First-principles data

crystal	case	theory	remark	result
O interstitial in a metal–insulator–metal stack of amorphous HfO2 with Ru(0001) electrodes	2.2 Å from the terminating plane of the electrode at interface 1, density per area 10.5×10¹³ cm⁻²	HSE06	one site in one model; includes a wider rearrangement of the stack; run without spin; not checked against measurements	defect formation energy for electrons exchanged with the electrode Fermi level, with respect to O2 molecules -3.49 eV
O_i in the W(110)/a-Al2O3/W(110) stack with 6.2 excess O per nm²	in the electrode, 3.3 Å from interface 1, 8.8×10¹³ cm⁻²	LAK	one site in one model; not checked against measurements	defect formation energy for electrons exchanged with the electrode Fermi level, with respect to O2 molecules 0.79 eV
O on N's site in a stack of monoclinic HfO2(001) between TaN(001) electrodes	in the electrode's outer plane at interface 1, at a site bonded to 5 Ta, 7.5×10¹³ per cm²	HSE06	one site in one model; not checked against measurements	formation energy at the Fermi energy of the electrode, using O2 and N2 molecules as chemical potential references -1.25 eV
C on N's site in a stack of monoclinic ZrO2(010) between TiN(001) electrodes with 5.5 more O per nm²	in the electrode's outer plane at interface 1, at a site bonded to 5 Ti, 9.2×10¹³ per cm²	GGA-PBEsol	one site in one model; not checked against measurements	energy to form the defect with electrons exchanged at the electrode Fermi level and atoms with graphite and free N2 molecules 2.49 eV